Crystal, System, Method, Remark, Molecular adsorption energy (negative if bound) [eV]
"hydroxylated wurtzite ZnO(0001), with 5.6 bridging OH per nm²", "tetrakis(dimethylamido)hafnium adsorbed on a full inhibitor layer of butanethiol (bound by BuSH + OH* → C4H9S* + H2O; 5.5 per nm²), 1.44 nm² cell", r²SCAN+rVV10, not checked against measurements; the polar slab has an unscreened field, -0.56
clean (0001) surface of ruthenium, "H2 adsorbed on a full inhibitor layer of 1-hexyne (bound by BuCCH → C6H9* + ½ H2; 6.3 per nm²), in-plane cell area 1.57 nm²", r²SCAN+rVV10, this method missed its lab check on layers' densities and losses, -0.04